DFT results

EuHCl (P4/nmm, No. 129)
functional: PBEsol
shear modulus (Hill average): 29.91 GPa
Young's modulus (Hill average): 74.39 GPa
elastic constant C11: 89.75 GPa
elastic constant C12: 28.50 GPa
elastic constant C13: 33.50 GPa
elastic constant C33: 67.55 GPa

AgInTeSe (I212121, No. 24)
functional: LDA
shear modulus (Hill average): 13.74 GPa
Young's modulus (Hill average): 38.09 GPa
energy of mixing from AgInTe2 and AgInSe2 in the I-42d structure: 10.87 meV/atom
Poisson's ratio (Hill average): 0.386
longitudinal speed of sound in a polycrystal: 3.486 km/s
transverse speed of sound in a polycrystal: 1.504 km/s

CdHg5O6 (P-1, No. 2)
functional: SevenNet-0+D3(BJ) (machine-learned potential)
shear modulus (Hill average): 15.52 GPa
Young's modulus (Hill average): 41.94 GPa
highest zone-centre vibration of the computed cell: 584.7 cm⁻¹
energy of mixing from HgO and CdO in the C2/c structure: 6.263 meV/atom
Poisson's ratio (Hill average): 0.351

BaNiO2 (P3121)
functional: rigid-ion Morse (force field)
shear modulus (Hill average): 27.62 GPa
Young's modulus (Hill average): 73.72 GPa
elastic constant C11: 113.6 GPa
elastic constant C12: 62.70 GPa
elastic constant C13: 57.00 GPa
elastic constant C33: 93.04 GPa

Pb3TeSeBr2 (P-1, No. 2)
functional: PET-MAD-S 1.6 (machine-learned potential)
shear modulus (Hill average): 8.26 GPa
Young's modulus (Hill average): 20.66 GPa
highest zone-centre vibration of the computed cell: 135.1 cm⁻¹
energy of mixing from Pb3Te2Br2 and Pb3Se2Br2 in the C2/m structure: 9.103 meV/atom
Poisson's ratio (Hill average): 0.251
longitudinal speed of sound in a polycrystal: 1.981 km/s

Ba4Cd4P4Br3Cl (R3m, No. 160)
functional: PET-MAD-S 1.6+D3(BJ) (machine-learned potential)
shear modulus (Hill average): 7.62 GPa
Young's modulus (Hill average): 21.06 GPa
elastic constant C11: 68.98 GPa
elastic constant C12: 22.44 GPa
elastic constant C13: 15.03 GPa
elastic constant C33: 37.01 GPa

Hf3Ti3CuTe2 (P-62m, No. 189)
functional: PET-OMAD-S (machine-learned potential)
shear modulus (Hill average): 52.11 GPa
Young's modulus (Hill average): 136.5 GPa
elastic constant C11: 199.2 GPa
elastic constant C12: 92.25 GPa
elastic constant C13: 87.32 GPa
elastic constant C33: 154.8 GPa

Pd4Cd5 (I4/mmm)
functional: MACE-MPA-0 (machine-learned potential)
shear modulus (Hill average): 27.48 GPa
Young's modulus (Hill average): 74.57 GPa
elastic constant C11: 110.6 GPa
elastic constant C12: 62.94 GPa
elastic constant C13: 82.48 GPa
elastic constant C33: 110.4 GPa

In3Al3GaP2As5 (Cm)
functional: HSE06
shear modulus (Hill average): 39.60 GPa
Young's modulus (Hill average): 100.0 GPa
energy of mixing from In3Al4P2As5 and In3Ga4P2As5 in the Cm structure: 1.585 meV/atom
Poisson's ratio (Hill average): 0.263
Vickers hardness (empirical estimate): 5.980 GPa
longitudinal speed of sound in a polycrystal: 5.211 km/s

MgBiO3 (R-3, No. 148)
functional: MACE-MPA-0 (machine-learned potential)
shear modulus (Hill average): 60.85 GPa
Young's modulus (Hill average): 157.3 GPa
elastic constant C11: 218.1 GPa
elastic constant C12: 89.37 GPa
elastic constant C13: 82.17 GPa
elastic constant C33: 196.5 GPa

In6Al2Sb3P3As2 (Cm, No. 8)
functional: PET-OMAD-S+D3(BJ) (machine-learned potential)
shear modulus (Hill average): 23.27 GPa
Young's modulus (Hill average): 61.56 GPa
highest zone-centre vibration of the computed cell: 368.9 cm⁻¹
energy of mixing from In3AlP3As and In3AlSb3As in the Amm2 structure: 33.32 meV/atom
Poisson's ratio (Hill average): 0.323
Vickers hardness (empirical estimate): 3.514 GPa

YLuS2Te (C2, No. 5)
functional: PET-OMat-S (machine-learned potential)
shear modulus (Hill average): 23.66 GPa
Young's modulus (Hill average): 60.97 GPa
energy of mixing from Lu2S2Te and Y2S2Te in the Immm structure: 2.162 meV/atom
Poisson's ratio (Hill average): 0.288
longitudinal speed of sound in a polycrystal: 3.934 km/s
transverse speed of sound in a polycrystal: 2.146 km/s